Simulation summary

Ge substituting for Si together with added H near the amorphous SiO<sub>2</sub>/amorphous InGaZnO<sub>4</sub> interface (structural model 2), within non-crystalline SiO<sub>2</sub>, 2.5 Å from interface no. 1 by HISS (remark: one site in one model; not checked against measurements) → binding energy (positive if bound) relative to a free H atom (Fermi level at the VBM of amorphous InGaZnO4) 5.61 eV, binding energy (positive if bound) relative to a free H atom (Fermi level at mid-gap of amorphous InGaZnO4) 3.84 eV, binding energy (positive if bound) relative to a free H atom (Fermi level at the CBM of amorphous InGaZnO4) 2.06 eV
Si dangling bond (backed by three O) with added H near the interface of SiO2 on Si(001) (model 2), within non-crystalline SiO<sub>2</sub>, 2.6 Å from interface no. 1 by HSE (remark: one site in one model; its depth differs with its charge; a lower structure may be missing; this method missed its lab check) → binding energy (positive if bound) relative to a free H atom (Fermi level at the VBM of Si) 4.24 eV
defect complex of an oxygen vacancy and an added hydrogen atom near the a-Al<sub>2</sub>O<sub>3</sub>/a-InGaZn<sub>4</sub>O<sub>7</sub> heterointerface, within non-crystalline Al<sub>2</sub>O<sub>3</sub>, 0.1 Å from interface no. 1 by HSE (remark: one site in one model; a nearby site is lower; a lower state of another sort isn't counted; a lower structure may be missing; not checked against measurements) → binding energy (positive if bound) relative to a free H atom (Fermi level at the CBM of amorphous InGaZn4O7) 2.68 eV
Sn on In's site with added H near the interface of amorphous Al2O3 on amorphous In3GaZn2O8, 6.6 Å into the amorphous In3GaZn2O8 from interface 1 by HSE (remark: one site in one model; not checked against measurements) → binding energy (positive if bound) relative to a free H atom (Fermi level at the VBM of amorphous In3GaZn2O8) 5.16 eV, binding energy (positive if bound) relative to a free H atom (Fermi level at mid-gap of amorphous In3GaZn2O8) 4.03 eV, binding energy (positive if bound) relative to a free H atom (Fermi level at the CBM of amorphous In3GaZn2O8) 2.90 eV